* Pt₄SiGe₃ (Pm), Vac_Pt× (site 1 of 4), 32-atom cell, from the pure elements: PET-OMAD-S (machine-learned potential) formation energy 1.4 eV
* vacancy-ordered double perovskite cesium platinum iodide, Vac_Cs×, 36-atom cell, from the pure elements: DFT (r2SCAN) (remark: doubtful: it includes the strain energy of another functional's geometry) formation energy 4.6 eV
* Ge₂SSe₃, Vac_Se× (site 3 of 3) in a sheet, 36-atom cell, from the pure elements: DFT (PBEsol) formation energy 0.0 eV
* SnGe₉ (R3m), Vac_Ge× (site 7 of 9), 30-atom cell, Sn-rich: DFT (r2SCAN) (remark: doubtful: it includes the strain energy of another functional's geometry) formation energy 2.9 eV